DFT results

According to DFT-LDA, cubic La3 O1 Sn1 in Pm-3m, #221 (under biaxial strain of -1.6% in the (001) plane) has a wavenumber of the lowest-lying optical phonon at the Brillouin zone centre (negative if imaginary) of 97.21 cm-1.

According to OFR2, Ba3PtAu2As3 in R32 has an E_form of -1.04 eV atom⁻¹.

At the GGA-PBEsol level, AgAlSeTe in Cc (remark: doubtful) shows an average ε∞ of 8.361 and a n_avg (long-wavelength limit, mean over directions) of 2.892.

According to optB88-vdW, monoclinic ordered Zr0.5Ti0.5Se2 in P2/m, #10 (remark: without LO-TO splitting) has a highest-frequency Γ mode without LO–TO splitting of 268 cm-1.

According to rSCAN, cubic In1 Zn1 Zr6 in Pm-3, #200 has a N(E) within ~0.2 eV of EF of 0.599 states/eV per atom.

According to HSE06 hybrid DFT, CaBeZn2O4 in I-42m has a wavenumber of the lowest-lying optical phonon at the Brillouin zone centre (negative if imaginary) of 157.8 cm-1.

At the HSE12 level, hexagonal Ga2 N1 in P6_3mc, #186 shows a mean atomic volume of 12.3 Å³/atom.

At the r2SCAN meta-GGA level, RbLiAg2Te2 in P-3m1 shows an orientationally averaged effective hole mass (harmonic average) of 0.261 mₑ.

At the BEEF-vdW level, tetragonal Al1 Mn1 Si1 in I4mm, #107 (remark: doubtful) shows an orientationally averaged effective hole mass (harmonic average) of 1.138 mₑ.

According to GGA-PBEsol, Rb3NbSeTe3 in R3m (-1.2% biaxial strain in the (0001) plane) (remark: without LO-TO splitting) has a highest-frequency Γ mode without LO–TO splitting of 314 cm-1.

According to HSE03, Zr3ZnC in Pm-3m has a bulk modulus B0 of 140 GPa.

According to r2SCAN meta-GGA, Pb3Ge3Si2 in Pmm2 has a N(E) within ~0.2 eV of EF of 0.128 states/eV per atom.

According to r2SCAN meta-GGA, cubic La1 Nb1 O6 Sr2 in Fm-3m, #225 has a theoretical density of 5.242 g cm⁻³, a ⟨dNN⟩ of 2.227 Å, a length of lattice vector a of 8.606 Å and a mean La-site bond distance (CN = 6) of 2.324 Å.

According to r2SCAN meta-GGA, In2Te in R-3m (at 2 GPa) (remark: without LO-TO splitting) has a highest-frequency Γ mode without LO–TO splitting of 133 cm-1.

At the rev-vdW-DF2 level, CdI2-type HfSe2 (-2.4% uniaxial strain parallel to [11-20]) shows a mean atomic volume of 24.5 Å³/atom.

According to SCAN, CaGeN in P4/nmm (+3% uniaxial strain along [001]) has a N(E) within ~0.2 eV of EF of 0.166 states/eV per atom.

At the GGA-PBEsol level, pyrophanite (TiMnO3) in R-3 (remark: not the ground state) shows a magnetization M of 1.00 Bohr magnetons per atom.

According to SCAN, tetragonal B1 Pt1 Rh2 Sc1 in P4/mmm, #123 has a theoretical energy gap of 0.00 eV.

According to PET-MAD-S 1.6 (machine-learned potential), Mg2Hg2ZnS5 in R3m (on the lattice of Cd2Hg2ZnS5) has a wavenumber of the lowest-lying optical phonon at the Brillouin zone centre (negative if imaginary) of 24.16 cm-1.

At the HSE06 hybrid DFT level, rhombohedral C1 O3 Sr1 in R3m, #160 (under biaxial strain of -0.75% in the (11-20) plane) shows a theoretical direct band gap of 6.513 eV, an E_strained − E_unstrained of 0.739 meV atom⁻¹ and an average in-plane stress (tensile positive) of -0.845 GPa.

At the MVS level, ZnAlAsSe in R3m shows a theoretical direct band gap of 2.863 eV.

According to vdW-DF3-opt2, monoclinic Cs1 La2 Na1 Te4 in P2/m, #10 (remark: without LO-TO splitting) has a highest-frequency Γ mode without LO–TO splitting of 149 cm-1.

At the PBEsol+DMFT level, cubic Co1 Ge1 Mn2 in F-43m, #216 (-1.5% uniaxial strain parallel to [001]) shows a largest local d moment surviving at long times in the paramagnet of 3.315 Bohr magnetons and a largest equal-time local magnetic moment of any d shell of 3.521 Bohr magnetons.

According to r2SCAN+D3(BJ), orthorhombic Ir1 La2 Pd1 in Amm2, #38 has an E_form of -0.81 eV atom⁻¹.